Calculated properties

The (11-20) surface plane of rhombohedral La2RuSi (No. 160) (t_film = 8.4 Å) was studied in r²SCAN+SOC, where its density of states within about 0.2 eV of the Fermi level equals 1.051 states/eV per atom.
Within MS1, the (100) surface plane of tetragonal SrScSn (No. 129) (t_film = 7.2 Å) is found to have a density of states within about 0.2 eV of the Fermi level of 1.395 states/eV per atom.